First-principles data

monoclinic C16H6F4N2O2 [P21/c, No. 14], P = 6 GPa
functional: r²SCAN+D3(BJ)
lowest zone-center optical phonon frequency (negative if imaginary): 61.68 cm⁻¹